| formula | symmetry | case | theory | remark | result |
|---|---|---|---|---|---|
| ZrI2 | - | S substituting for I (site 1 of 2) in a sheet, 1 in 24 | DFT-PBEsol | - | net spin moment of the cell 1 μB; largest spin moment on one atom 0.246 μB |
| ordered Sn0.5Ge0.5Te | - | freestanding sheet | DFT-HSE06 | - | calculated widest gap near the Fermi level 1.273 eV; calculated gap between filled and empty levels 1.273 eV |
| TaFe2Pt | I-4m2 | (100) surface, 5.6 Å film | DFT-r2SCAN | - | density of states within about 0.2 eV of the Fermi level 0.917 states/eV per atom; spin polarisation near the Fermi level -39.48 %; largest spin moment on one atom 2.988 μB |
| YGe2TaO8 | No. 119 | - | DFT-PBEsol | - | calculated widest gap near the Fermi level 3.651 eV; calculated gap between filled and empty levels 3.651 eV |
| SrMnTeO6 | No. 149 | neutral vacant oxygen site (VO), calculated in a cell of 27 atoms | DFT-r2SCAN | - | mean outward shift of the defect site's first shell of neighbours -0.023 Å; largest shift of a host atom 0.174 Å |
| TiCo2NiSi5 | No. 156 | neutral vacant silicon site (VSi) (site 5 of 5), calculated in a cell of 36 atoms | DFT-PBEsol | - | density of states within about 0.4 eV of the Fermi level 0.382 states/eV per atom |
| Cr2RhN | No. 187 | neutral nitrogen antisite on the chromium site (NCr), calculated in a cell of 36 atoms | DFT-PBEsol | - | density of states within about 0.4 eV of the Fermi level 0.866 states/eV per atom |
| RbKPtTe2 | No. 44 | (100) slab, d_slab = 4.0 Å | DFT-HSE06 | - | electron affinity 3.74 eV |
| Sr2RhPtN | No. 123 | phosphorus-on-nitrogen substitution (PN), 1 of 6 replaced | vdW-DF | doubtful: it includes the strain energy of another functional's geometry | substitution energy 1.37 eV |
| Sc6As3SeS2 | No. 12 | neutral vacant scandium site (VSc) (next to 3 As and 3 S), calculated in a cell of 36 atoms | MGGAC | - | density of states within about 0.4 eV of the Fermi level 0.306 states/eV per atom |
| YSc2N3 | No. 164 | zirconium-on-scandium substitution (ZrSc), 1 of 8 replaced | DFT-r2SCAN | - | lattice constant a 3.283 Å; lattice constant c 8.053 Å; mean distance from the doped site to its 6 nearest neighbours 2.268 Å; change in volume per atom 0.073 % |
| TiIrCo2 | No. 123 | hafnium-on-titanium substitution (HfTi), 1 of 8 replaced | DFT-r2SCAN | - | lattice constant a 3.676 Å; lattice constant c 3.670 Å; mean distance from the doped site to its 12 nearest neighbours 2.646 Å; change in volume per atom 1.222 % |
| Au3Ag2 | No. 139 | neutral silver self-interstitial (Ag_i), silver-rich, 25 atoms/cell | rMS-RPBEl | doubtful: it includes the strain energy of another functional's geometry | formation energy 3.49 eV |
| A15 Nb3Sn | Pm-3n | Ag substituting for Nb, 1 in 24 | DFT-PBEsol | - | density of states within about 0.4 eV of the Fermi level 0.952 states/eV per atom |
| Ti2MoCr3 | No. 123 | - | DFT-HSE06 | - | calculated band gap 0.00 eV |
| VMoTaO6 | No. 113 | (001) slab, d_slab = 17.1 Å | DFT-PBEsol | - | surface energy 2.26 J/m2 |